Simulation summary

[PBEsol] orthorhombic In2AlN3 (space group Immm): volume = 11.2 Å^3/atom